Calculated properties

| formula | space group | system | method | remark | result |
|---|---|---|---|---|---|
| non-crystalline In–Ga–Zn oxide with [In]:[Ga]:[Zn] = 1:4:1 | - | O atom (bonded to 3 Ga at 1.85 to 2.09 Å) (the lower in coupling of 2 such), defect-free, quenched sample 8 | r2SCAN with semicore states | such values missed their lab check; a learned potential made the glass | ¹⁷O quadrupolar coupling constant C_Q 3.91 MHz |
| zinc blende boron phosphide | - | interstitial arsenic atom, charge +1, no free-carrier scattering | PBEsol (partly with r2SCAN force constants) + T-matrix and Boltzmann transport | the same calculation in r2SCAN missed its lab check on dopants that give free carriers; rough, as it's largely extrapolated to long waves; from a small supercell, whose images affect the defect strongly | lattice part of the thermal conductivity at 300 K with 1 × 10²¹ defects per cm³ 38.5 W/(m K) |
| adsorbate-free β-Ga2O3(010) | - | surface Ga atom (bonded to 3 O, and to O of the adsorbate; 0.1 Å below the adsorbate-free surface's top heavy atom; Ga-O 1.76 to 1.87 Å, Ga-adsorbate O 1.94 Å) beside reacted HCOOH (split into CHO2 (on Ga) and H (on O)), coverage 0.73 per nm² | HSE06 ΔSCF on r2SCAN+rVV10 geometries | its lab check passed, but had no case like this; the surface is metastable, as it has a lower form; its calibration, in a metal, may not carry over; other products may be lower | Ga 2p3/2 binding energy (referenced to the vacuum level of the adsorbate-free surface, calibrated to one measured line) 1123.12 eV |
| rutile titanium dioxide | - | pair made of a substitutional fluorine impurity at the oxygen site and a substitutional fluorine impurity at the oxygen site, charge 0, spin 1, about C2 symmetry, nucleus: O with 3 Ti at 1.86 to 2.03 Å, 2.03 Å from the atom with the most spin, mean of 2 alike | r2SCAN on HSE06 geometries | - | atomic spin population (Voronoi partitioning) 0.010 electrons |
| cubic aluminum nitride (AlN) | F-43m, #216 | in tension along [100], other stresses relaxed | r²SCAN | - | length of the most stretched Al–N bond at 12.5% tensile strain 1.934 angstrom; length of the most stretched Al–N bond at 15% tensile strain 1.947 angstrom; length of the most stretched Al–N bond at 17.5% tensile strain 1.961 angstrom; length of the most stretched Al–N bond at 20% tensile strain 1.976 angstrom |
| RuO4 adsorbed on bare CoSi2(111), ending in a Si-Co-Si trilayer | - | coverage 0.91 per nm², intact | r2SCAN+rVV10 | partly dissociated, with a bond stretched by over 18%; at best metastable, as a reacted form is lower in r2SCAN+rVV10; a bond of the surface opens | net charge of the adsorbed species by Bader partitioning -3.93 e; adsorbate-induced work-function shift, Δφ 0.35 eV; unsigned net spin moment of the adsorbate by Hirshfeld population analysis 2.29 Bohr magnetons |
| a single In adatom on Cu(100) | - | - | r2SCAN+rVV10 | - | minimum adatom–Cu distance in the ground-state adsorption geometry 2.66 angstrom; adsorption height at the most stable site, measured from the clean surface's topmost atom 1.97 angstrom; QTAIM (Bader) charge at the minimum-energy site 0.32 e; absolute value of the Hirshfeld-projected spin moment on the adatom, most stable site 0.00 Bohr magnetons |
| Pca2₁ ZrO2 with Mg on 3.12% and Mo on 3.12% of the cation sites | - | stress-free, one quasi-random Zr30MgMoO64 cell, uniform polarization reversal through the tetragonal structure | GGA-PBEsol | the same calculation in r2SCAN+rVV10 missed its lab check; real films switch at far lower fields | intrinsic coercive field from the maximum slope of the switching path, forward 8.1 MV/cm; intrinsic coercive field from the maximum slope of the switching path, backward 8.0 MV/cm |
| second transition state in the aqueous oxidation of the Si-Si bond of SiH(OSiH3)2-SiH3 (a cluster model of silicon's native oxide) by H2O2 with NH3 | - | 3 further explicit waters, etchant at 1 mol/L, its parts already together, multistep oxidation; at this point: Si-O forms, Si-Si breaks, O-O breaks and H transfer | ωB97M-V/SMD//B3LYP-D4 | - | Si(central)–Si(leaving) Wiberg index 0.67; partial charge on the central Si from IAO population analysis 1.33 e; leaving Si atom charge (IAO) 0.32 e |
| H transfer from adsorbed HCOOH to the surface, leaving adsorbed COOH, on Ir(211) already bearing 1.6 MeCp ligands per square nanometer | - | 1.82 nm² cell | optB88-vdW//rev-vdW-DF2 | not checked against measurements | Δ_rE for separately adsorbed species -0.97 eV |
| formation of Mo(C6H6)(CO)2* and CO* from Mo(C6H6)(CO)3* on molybdenum (110) precovered with NH at an areal density of 9.1 × 10¹⁴ cm⁻² | - | 1.75 nm² cell | harmonic transition-state theory on r2SCAN+rVV10//rev-vdW-DF2 | the same calculation in rev-vdW-DF2 missed its lab check on clean surfaces' barriers; the layer rearranges into a lower form than its reference; the barrier may be too high, as the path starts above the reactants' lowest state; counts from the reactant's rearranged layer; the top may be too high, as its layer is in a higher form than the reactant's; may be too fast, as any rise to the separated fragments isn't counted | log10 of the rate constant of the forward reaction in s⁻¹ at 200 °C -1.5; log10 of the rate constant of the forward reaction in s⁻¹ at 300 °C 1.0; log10 of the rate constant of the forward reaction in s⁻¹ at 400 °C 2.7 |
| β-Si3N4(0001) with 6.0 NH2 and 6.0 NH per nm² | - | band of the antisymmetric N-H stretch of hydrogen-bonded NH2 bonded to Si (one mode per cell) at the reacting site after the step N-H* + N-Hf(NH2)3* → (N)2Hf(NH2)2* + NH3 (earlier: HfCl4 binds at N-H and loses Cl as HCl, then NH3 replaces the grafted group's Cl with NH2, releasing HCl (three times)), 1.5 nm² cell | rev-vdW-DF2 | not checked against measurements; the product may have lower forms | IR intensity per cell with the field normal to the surface 4.8 km/mol |
| clean (-111)-oriented monoclinic HfO2 surface | - | Zr atom (bonded to 4 N, and to 2 O of the surface) of intact adsorbed Zr(NMe2)4, coverage 0.76 per nm² | HSE06 ΔSCF on r2SCAN+rVV10 geometries | not checked against measurements; less sure for a transition metal in a compound | Zr 3d5/2 binding energy shift referenced to Zr bonded to 4 N in gas-phase tetrakis(dimethylamido)zirconium 0.55 eV |
| non-crystalline Ga-Zn oxide of metal composition Ga:Zn = 5:1 | - | Zn atom (neighbours O at 1.91, 2.00 and 2.12 Å; H at 1.73 Å; nearest metal Ga at 3.24 Å; 1.73 Å from the defect) at an O vacancy holding one H (charge 0; as H on metal; the missing O was bonded to 2 Ga and 1 Zn; nearest metals Ga at 1.6 Å, Ga at 1.9 Å, Zn at 2.3 Å, Ga at 3.0 Å and Ga at 3.3 Å) | r²SCAN | a learned potential made the glass; this form is never the stable one in HSE06 | integrated s spin density within the atom's PAW sphere 0.026 electrons; p-electron spin moment of the atom within its PAW sphere 0.030 electrons; n_d↑ − n_d↓ in the atom's PAW sphere 0.014 electrons |
| rhombohedral LaAlO3 | R-3c | Ge on La's site | DD-RSH-CAM | r2SCAN misplaces the host's 4f levels; the host's gap may be too wide; this method missed its lab check | trap level E_t − E_v (-/+) 3.00 eV; trap depth E_c − E_t (-/+) 3.41 eV |
| Ti substituting for Sc at the coincidence interface of Al3Sc(111) with Ti-terminated TiN(111) | - | one solute atom per 0.87 nm², matched at 1:4 surface cells, rotated by 0°, TiN strained by -3.4% and -3.4% | r²SCAN | this method missed its lab check; an idealized interface, with no sites tried inside the TiN; the conductor would break within itself first | ΔW_sep per solute atom (Rice-Wang), solute on the TiN fracture surface, negative for embrittlement 3.10 eV; shift in the work of separation per unit interface area due to segregation, for cleavage leaving the solute on TiN 0.57 J m⁻² |
| Mg/W co-substituted ZrO2 (monoclinic, P21/c) with cation fractions of 6.25% and 6.25%, respectively | - | stress-free, one quasi-random Zr28Mg2W2O64 cell | HSE06 on r2SCAN+rVV10 geometries | not checked against measurements | ΔE relative to the polar Pca2_1 phase -54.8 meV per formula unit |
| (0001) facet of hexagonal wurtzite ZnO hydroxylated to 5.6 bridging OH sites per nm² | - | band of the O-H stretch of weakly hydrogen-bonded OH bonded to three Zn (one mode per cell) at the reacting site after the step O-H* + SiMe3(NMe2) → O-SiMe3* + HNMe2, 1.1 nm² cell | GGA-PBEsol | not checked against measurements; the slab has an unscreened polarization field; the product may have lower forms | IR intensity per cell with the field normal to the surface 21 km/mol |
| H adatom on Rh(211) with 2.2 MeCp per nm² preadsorbed | - | 1.78 nm² cell | optB88-vdW//rev-vdW-DF2 | the same calculation in rev-vdW-DF2 missed its lab check on clean surfaces; the clean surface's cell may differ in width | adsorption energy relative to that on the clean surface (positive = destabilized) 0.07 eV |
| TiBr4* dissociation to TiBr3* and Br* on CH3-precovered (8.8 nm⁻²), Si-terminated C54-TiSi2(111) | - | 1.36 nm² cell | r2SCAN+rVV10//rev-vdW-DF2 | the same calculation in rev-vdW-DF2 missed its lab check on clean surfaces' barriers; the surface itself rearranges; the layer rearranges into a higher form than its reference, and a lower one may exist; may include a further rebuilding of the surface; it binds differently on the clean surface | ΔΔE_TS (covered − clean, each vs. gas phase) 1.52 eV |
| clean ruthenium (0001) surface | - | ordered monolayer of the thiol C6HF5S (R-SH → RS* + ½ H2, R = pentafluorophenyl) | r2SCAN+rVV10 on rev-vdW-DF2 geometries | this kind of calculation missed its lab check; at one density or more, a ring has leant over, and binds through its carbons | surface coverage that minimizes the energy per molecule (out of 2.65, 3.17 and 3.97) 2.65 molecules/nm² |
| gaseous SiMe2Br | - | name: bromodimethylsilicon | binary-encounter-Bethe (BEB) theory on G0W0 levels//ωB97X-D3(BJ) | not checked against measurements | electron ionization (EI) cross-section peak energy 64 eV |
| tetragonal dititanium nitride (Ti2N) | P4_2/mnm, #136 | sodium diffusing interstitially | r²SCAN | - | μ(Na) in the lowest-energy state 0 Bohr magnetons; relaxation volume Ω_rel of the lowest-energy state 10.9 Å^3; shortest Na-Ti distance in the lowest-energy state 2.33 angstrom; shortest Na-N distance in the lowest-energy state 2.53 angstrom |
| clean (110)-oriented In0.5Ga0.5As surface | - | S atom (in F3S, which has no bond to the surface; bonded to 3 F) of reacted SF6 (split into F3S (with no bond to the surface), F (on In), F (on As) and F (on Ga)), coverage 0.69 per nm² | r2SCAN+rVV10 | the alloy is an ordered stand-in; other products may be lower | d_min(S–F) 1.53 angstrom; longest S–F bond length 1.58 angstrom; vertical offset Δz from the highest non-H atom of the pre-adsorption surface 2.4 angstrom |